Simulation summary

PBEsol+DMFT predicts that Cl6 Mn1 Sn1 (space group P312, no. 149) (remark: not the ground state) has a max. long-lived d moment (PM state) of 4.816 Bohr magnetons and a largest equal-time local magnetic moment of any d shell of 4.835 Bohr magnetons.

PBEsol gives Au1 Na1 Te2 (space group C2/m, no. 12) ((001) plane strained biaxially by -1%) an atomic volume of 30.8 Å^3/atom.

MS-B86bl gives YRu4Si6 (space group I-42m) an electronic density of states near the Fermi level (within about 0.4 eV) of 0.372 states/eV per atom.

r2SCAN predicts that Cu2 Hf1 P2 (space group P-3m1, no. 164) ((0001)-plane biaxial strain: -1.5%, cell clamped out of plane) has a mean nearest-neighbour (NN) spacing of 2.344 Å, a shortest P–neighbor distance in the first coordination shell of 2.272 Å and a distance from P to its farthest first-shell neighbor of 2.632 Å.